According to rev-vdW-DF2, the reaction Rh(cyclo[CH2CHCHCHCHCH])(MeCp)* → Rh(MeCp)* + cyclo[CH2CHCHCHCHCH]* on Rh(211) has a d_TS(Rh-C), breaking bond of 3.12 Å, a transition-state imaginary-mode wavenumber with immobile slab atoms, sign dropped of 91 1/cm, a net Bader charge on the adsorbate in the activated complex of -0.18 e and an E_ZPE(TS) − E_ZPE(IS) of -0.01 eV.